crystal & symmetry & method & CIE L* & a* (CIELAB colour) & b* value & CIE 1976 a,b chroma \\
\hline
Ca1 Cu4 Ge2 Sr1 & P$\bar{6}$m2 & r2SCAN & 75 & 6 & 8 & 10 \\
Co5Ni & Cmmm & r2SCAN & 82 & 3 & 3 & 4 \\
Ag12 In1 Zn3 & P4/mmm & r2SCAN & 93 & -1 & 4 & 4 \\
Ba3 Ga4 Ni4 & I$\bar{4}$3m & r2SCAN & 79 & -2 & 6 & 6 \\
Co3 Pt1 Zr2 & R$\bar{3}$m & r2SCAN & 81 & 1 & 2 & 3 \\
Ag8 Ba1 Zn4 & I4/mmm & r2SCAN & 91 & 0.00 & 4 & 4 \\
Al5 Pd4 Rh1 & P4/mmm & r2SCAN & 76 & 11 & 34 & 35 \\
Mg2Ag5Ga5 & C2/m & r2SCAN & 90 & 0.00 & 1 & 1 \\
Al1 Au3 Pd1 & C2/m & r2SCAN & 83 & 2 & 7 & 7 \\
Al1 Ba1 Ca1 Cu1 & R3m & r2SCAN+rVV10 & 86 & -3 & 9 & 9 \\
In3 Ir1 Rh2 & Cmmm & r2SCAN & 74 & 2 & 5 & 6 \\
Al2 Cu2 Ni2 Ti1 Zr1 & P$\bar{4}$m2 & r2SCAN & 72 & -1 & -1 & 2 \\
Ga2 In1 La2 & Cmmm & r2SCAN & 79 & -2 & 4 & 5 \\
MgAl & Pmma & r2SCAN & 94 & 0.00 & 0.00 & 1 \\
Ge2 Na6 Pt1 & R$\bar{3}$m & r2SCAN & 65 & -2 & 1 & 2 \\
Au2 Rh1 Y1 & P4/mmm & r2SCAN & 80 & 5 & -2 & 6 \\
Co5 Ti1 Y4 & P4/mmm & r2SCAN & 76 & 0.00 & 0.00 & 0.00 \\
ordered PtIn$_{0.5}$Ga$_{0.5}$ & P2$_{1}$/m & r2SCAN & 77 & 2 & 1 & 2 \\
Fe1 Mo1 O6 Sr2 & C2/m & r2SCAN+U & 44 & -2 & -10 & 11 \\
BaCa2Ag2Sn2 & R-3m & r2SCAN & 75 & -1 & 1 & 1 \\
CaZrAl4 & F-43m & r2SCAN & 81 & 0.00 & 0.00 & 0.00 \\
Rh5 Zn3 & Cmmm & r2SCAN & 86 & 0.00 & 6 & 6 \\
ZrRhIrSn & F-43m & r2SCAN & 71 & 4 & -4 & 6 \\
Ge4 Ni2 Y3 & C2/m & r2SCAN & 69 & 7 & 2 & 7 \\